## amorphous indium gallium zinc oxide with an atomic ratio of In:Ga:Zn = 4:1:1, Ga atom (with a share of the trapped electrons; neighbours O at 1.91, 1.91 and 1.92 Å; nearest metal Zn at 2.44 Å; 2.84 Å from the defect) at interstitial H (charge -1; as a hydroxyl; nearest metals Zn at 2.3 Å, Ga at 2.5 Å, In at 2.5 Å, Zn at 2.7 Å and Ga at 2.8 Å)
DFT (r2SCAN) results
remark: a learned potential made the glass; it may ionize in a larger cell; metals trap two of the electrons, and in HSE06 such forms are almost never as stable as charge +1
increase in s-electron count within the atomic sphere relative to the same atom without the defect: 0.14

## Pca2₁ HfO2 with Y on 6.25% and Ta on 6.25% of the cation sites, zero stress, one Hf28Y2Ta2O64 SQS supercell, coherent switching, oxygen moving across the cation planes, Pbcm pathway
DFT (LDA) results
remark: not checked against measurements
polarisation switching barrier: 159.3 meV per formula unit
reaction energy of polarization switching, E_final − E_initial, without dopant rearrangement: 0.1 meV per formula unit
Psp (half the switching charge along c): 67.4 μC/cm²

## an isolated pair of neutral Ne and S atoms, lowest electronic state found, relative to the separate atoms
scalar-relativistic PBE0 results
remark: not checked against measurements
V(r = 1.4 Å): 6.225 eV
V(r = 1.5 Å): 4.512 eV
V(r = 1.6 Å): 3.430 eV
V(r = 1.8 Å): 2.333 eV
V(r = 2 Å): 1.209 eV
V(r = 2.2 Å): 0.586 eV

## gallium arsenide (GaAs), silver substitutional on gallium
DFT (r2SCAN) results
Bader charge of the Ag atom in charge state -1: 0.06 e
Bader charge of the Ag atom in charge state -2: 0.03 e

## amorphous InGaZnO4 (cooled at 270 K/ps), O atom (bonded to 2 Ga and 2 Zn; 2.70 Å from the defect) at an O vacancy (charge 0; the missing O was bonded to 1 In and 3 Zn; nearest metals In at 1.4 Å, Zn at 1.7 Å, Zn at 2.1 Å, Zn at 2.4 Å and Ga at 3.7 Å)
DFT (r2SCAN) results
remark: not checked against measurements; a learned potential made the glass; with the core hole its sign may differ
O 1s binding energy shift in the initial-state approximation, relative to the O mean in the pristine film: 0.22 eV
O 1s BE shift (initial state only, same atom, defective minus pristine): 0.36 eV

## monolayer HfSe2 on a polar monolayer of α-In2Se3-type In2S3, 1×1 on 1×1 cells, the polar layer strained to fit, the polar layer's dipole away from HfSe2, which lies on its sixfold side
r2SCAN+rVV10 results
remark: not checked against measurements
ΔEv (HfSe2 edge minus polar-layer edge): 1.271 eV
Ev of HfSe2 (vacuum level below the polar layer set to zero): -4.297 eV
CB offset of HfSe2 measured from the polar layer's CB edge: 0.439 eV
ECB of HfSe2 on the vacuum scale (zero in the vacuum beneath the polar layer): -3.405 eV

## FSG (SiOF) with 7 at.% F (modeled as Si36F8O68), reaction Si-F + H2O → Si-OH + HF of one molecule with one Si-F bond, one 1.58 Å bond sampled as typical, leaving F initially bonded to 1 Si, attacked Si lying 1.58 Å from its F neighbour and 1.60, 1.61 and 1.61 Å from its three O neighbours
r2SCAN+rVV10 results
remark: this method missed its lab check on reaction energies; the glass is a bond-switching model
reaction energy ΔE (from the isolated molecule and bare glass, byproduct released as gas, negative if favorable): 0.29 eV

## CNH2* dissociation to CNH* and H* on NiSi(010) with mixed Ni/Si termination (indexed with b < a < c)
RPBE//rev-vdW-DF2 results
forward activation barrier from the adsorbed reactant: 1.13 eV

## amorphous Ga-Zn oxide (Ga:Zn = 1:1), O atom (of a hydroxyl; neighbours Zn at 1.95 Å (which has 3 O), Zn at 1.98 Å (4 O), Zn at 2.26 Å (5 O); H at 0.975 Å; 0.98 Å from the defect) at an O vacancy holding two H (charge +2; as one H on metal and a hydroxyl; the missing O was bonded to 2 Ga and 1 Zn; nearest metals Ga at 1.7 Å, Ga at 2.1 Å, Zn at 2.2 Å, Zn at 3.3 Å and Zn at 3.5 Å)
LAK ΔSCF on r2SCAN geometries results
remark: a learned potential made the glass; without the cell's charged background, about 0.2 eV higher per unit of positive charge
O 1s binding energy relative to the average for oxygen in the defect-free film: 1.36 eV

## porous organosilicate glass (SiCOH) with two methyl groups to three Si (modelled as Si27C18O45H54), reaction Si-CH3 + H2 → Si-H + CH4 of one molecule with one Si-CH3 bond, at one 1.83 Å bond picked as typical, with the attacked Si bonded to 3 O and 1 C, and the leaving C to 3 H and 1 Si at angles of 110°, 110° and 112° to the bond
PBE0-D3(BJ) on r2SCAN+rVV10 geometries results
remark: the same calculation in r2SCAN+rVV10 missed its lab check on reaction energies; the glass is a bond-switching model
reaction energy ΔE (from the isolated molecule and bare glass, byproduct released as gas, negative if favorable): -0.07 eV

## amorphous indium gallium zinc oxide with an atomic ratio of In:Ga:Zn = 1:2:1, In atom (bonded to 5 O; 3.37 Å from the defect) at interstitial H (charge -1; as a hydroxyl; nearest metals Ga at 2.4 Å, In at 2.5 Å, Ga at 3.0 Å, In at 3.3 Å and Ga at 3.3 Å)
LAK on r2SCAN geometries results
remark: such values missed their lab check, which had only other elements; a learned potential made the glass; metals trap two of the electrons, and in HSE06 such forms are almost never as stable as charge +1; includes a lasting rearrangement of the glass
¹¹⁵In C_Q: -161 MHz

## an isolated pair of neutral Xe and Os atoms, lowest electronic state found, spin-unrestricted
scalar-relativistic ωB97M-V results
remark: unlike r2SCAN's
number of spin-up minus spin-down electrons with the atoms 1.2 Å apart: 0.00
number of spin-up minus spin-down electrons with the atoms 2.2 Å apart: 2
number of spin-up minus spin-down electrons with the atoms 2.4 Å apart: 2